crystal	symmetry	system	functional	remark	result
SrMg2N2	P-3m1	+1.6% biaxial strain in the (0001) plane	GGA-PBEsol	-	perpendicular strain ε_⊥ along the (0001) normal -0.909 %
AlInN2	No. 156	-	WC	-	direction-averaged hole mass m_h (harmonic mean) 0.388 m0
AlInSb2	P-4m2	-	GGA-PBE	doubtful: the gap is so narrow that the bands may be inverted	direction-averaged hole mass m_h (harmonic mean) 0.055 m0
CsCl-type ruthenium aluminide	-	-	WC	-	N(E) within ~0.2 eV of E_F 0.778 states/eV per atom; average Fermi velocity 5.664 10⁵ m/s; direction-averaged Drude plasma frequency 7.875 eV; mean ρ_0 × λ over crystal directions 5.543 10⁻¹⁶ Ω m²